DFT results

With DFT (r2SCAN), we obtain for C15 Ir2Zr a Drude plasma frequency of 4.95 eV, a root mean square (RMS) electron velocity on the Fermi surface of 4.28 ×10⁵ m/s and a ρλ of 8.74 ×10⁻¹⁶ Ω m².
Calculations on GaSr4Zn2 (R-3m) with DFT (r2SCAN) yield a Drude plasma frequency of 2.88 eV, a root mean square (RMS) electron velocity on the Fermi surface of 3.84 ×10⁵ m/s, a ρλ of 25.4 ×10⁻¹⁶ Ω m², a ħω_p,min of 2.57 eV, a maximum Drude plasma frequency of 3.03 eV and a ρλ along the most favorable axis of 22.7 ×10⁻¹⁶ Ω m².
Calculations on Al3Dy (R-3m) with DFT (r2SCAN) yield a Drude plasma frequency of 4.26 eV, a root mean square (RMS) electron velocity on the Fermi surface of 6.74 ×10⁵ m/s, a ρλ of 19.1 ×10⁻¹⁶ Ω m², a ħω_p,min of 4.25 eV, a maximum Drude plasma frequency of 4.27 eV and a ρλ along the most favorable axis of 19.0 ×10⁻¹⁶ Ω m².
Calculations on Cs2NpS4U (P2/m) with r²SCAN+rVV10 yield a Drude plasma frequency of 0.86 eV, a root mean square (RMS) electron velocity on the Fermi surface of 2.34 ×10⁵ m/s, a ρλ of 173 ×10⁻¹⁶ Ω m², a ħω_p,min of 0.34 eV, a maximum Drude plasma frequency of 1.11 eV and a ρλ along the most favorable axis of 104 ×10⁻¹⁶ Ω m².
With DFT (r2SCAN), we obtain for Ag9La2Mg3 (C222) a Drude plasma frequency of 3.71 eV, a root mean square (RMS) electron velocity on the Fermi surface of 4.84 ×10⁵ m/s, a ρλ of 19.0 ×10⁻¹⁶ Ω m², a ħω_p,min of 3.50 eV, a maximum Drude plasma frequency of 3.97 eV and a ρλ along the most favorable axis of 16.2 ×10⁻¹⁶ Ω m².
Calculations on Pt2ScZn (Pmmn) with DFT (r2SCAN) yield a Drude plasma frequency of 5.74 eV, a root mean square (RMS) electron velocity on the Fermi surface of 7.33 ×10⁵ m/s, a ρλ of 11.5 ×10⁻¹⁶ Ω m², a ħω_p,min of 4.54 eV, a maximum Drude plasma frequency of 6.85 eV and a ρλ along the most favorable axis of 8.47 ×10⁻¹⁶ Ω m².
With r²SCAN+rVV10, we obtain for As3Sb4Se (Pm) a Drude plasma frequency of 4.56 eV, a root mean square (RMS) electron velocity on the Fermi surface of 7.47 ×10⁵ m/s, a ρλ of 19.5 ×10⁻¹⁶ Ω m², a ħω_p,min of 3.16 eV, a maximum Drude plasma frequency of 5.77 eV and a ρλ along the most favorable axis of 13.2 ×10⁻¹⁶ Ω m².
Calculations on Ni6PtY12 (Im-3) with DFT (r2SCAN) yield a Drude plasma frequency of 1.33 eV, a root mean square (RMS) electron velocity on the Fermi surface of 1.30 ×10⁵ m/s, a ρλ of 40.7 ×10⁻¹⁶ Ω m² and a spin polarisation of the current of -19 %.
Calculations on K4PdO4 (I4/m) with DFT (r2SCAN) yield a Drude plasma frequency of 1.02 eV, a root mean square (RMS) electron velocity on the Fermi surface of 1.22 ×10⁵ m/s, a ρλ of 58.4 ×10⁻¹⁶ Ω m², a ħω_p,min of 0.24 eV, a maximum Drude plasma frequency of 1.73 eV and a ρλ along the most favorable axis of 20.2 ×10⁻¹⁶ Ω m².
With DFT (r2SCAN), we obtain for Cu2GeSTe2 (Imm2) a Drude plasma frequency of 1.97 eV, a root mean square (RMS) electron velocity on the Fermi surface of 4.10 ×10⁵ m/s, a ρλ of 55.4 ×10⁻¹⁶ Ω m², a ħω_p,min of 1.39 eV, a maximum Drude plasma frequency of 2.66 eV and a ρλ along the most favorable axis of 34.6 ×10⁻¹⁶ Ω m².
Calculations on F9K3Zn2 (P-3m1) with DFT (r2SCAN) yield a Drude plasma frequency of 1.00 eV, a root mean square (RMS) electron velocity on the Fermi surface of 1.21 ×10⁵ m/s, a ρλ of 69.5 ×10⁻¹⁶ Ω m², a ħω_p,min of 0.45 eV, a maximum Drude plasma frequency of 1.19 eV and a ρλ along the most favorable axis of 49.9 ×10⁻¹⁶ Ω m².
With DFT (r2SCAN), we obtain for AlRhRuTa (F-43m) a Drude plasma frequency of 3.52 eV, a root mean square (RMS) electron velocity on the Fermi surface of 3.43 ×10⁵ m/s, a ρλ of 14.3 ×10⁻¹⁶ Ω m² and a spin polarisation of the current of 40 %.
Calculations on Y5Zr (Cm) with DFT (r2SCAN) yield a Drude plasma frequency of 1.82 eV, a root mean square (RMS) electron velocity on the Fermi surface of 2.14 ×10⁵ m/s, a ρλ of 33.6 ×10⁻¹⁶ Ω m², a ħω_p,min of 1.29 eV, a maximum Drude plasma frequency of 2.47 eV and a ρλ along the most favorable axis of 18.8 ×10⁻¹⁶ Ω m².
Calculations on GeIr3Sc2 (R-3m) with DFT (r2SCAN) yield a Drude plasma frequency of 4.04 eV, a root mean square (RMS) electron velocity on the Fermi surface of 4.05 ×10⁵ m/s, a ρλ of 13.1 ×10⁻¹⁶ Ω m², a ħω_p,min of 3.25 eV, a maximum Drude plasma frequency of 5.28 eV and a ρλ along the most favorable axis of 8.21 ×10⁻¹⁶ Ω m².
With r²SCAN+rVV10, we obtain for IrSe4Te (C2/m) a Drude plasma frequency of 3.31 eV, a root mean square (RMS) electron velocity on the Fermi surface of 5.22 ×10⁵ m/s, a ρλ of 24.1 ×10⁻¹⁶ Ω m², a ħω_p,min of 3.03 eV, a maximum Drude plasma frequency of 3.79 eV and a ρλ along the most favorable axis of 18.5 ×10⁻¹⁶ Ω m².
Calculations on Ga3PtSr2 (Fmmm) with DFT (r2SCAN) yield a Drude plasma frequency of 3.85 eV, a root mean square (RMS) electron velocity on the Fermi surface of 5.17 ×10⁵ m/s, a ρλ of 19.0 ×10⁻¹⁶ Ω m², a ħω_p,min of 1.83 eV, a maximum Drude plasma frequency of 4.56 eV and a ρλ along the most favorable axis of 13.6 ×10⁻¹⁶ Ω m².